Computed values

Within revPBE, InMo (Pm-3m) is found to have a volume per atom of 18.8 A^3/atom.